Compound  Symmetry  Method  Remark  Formation enthalpy [eV/atom]
NbCuB  P-62m  MACE-MPA-0 (machine-learned potential)  -  -0.2
Sr2CaInO  P4/mmm  GGA-PBEsol  -  -1.4
Ag₃Zn  I4/mmm  HSE  -  0.0
Cs₂MgI₄  I4/mmm  PET-OMAD-S (machine-learned potential)  -  -1.5
RbCuSe  I4/mmm  GGA-PBEsol  -  -0.6
Be2CdZnO4  P3m1  r²SCAN+D3(BJ)-ATM  -  -2.0
HfTiNbGa  P4mm  rVV10  doubtful: it includes the strain energy of another functional's geometry  -0.2
Al₄PAs₂Sb  R3m  PET-OMAD-S (machine-learned potential)  -  -0.3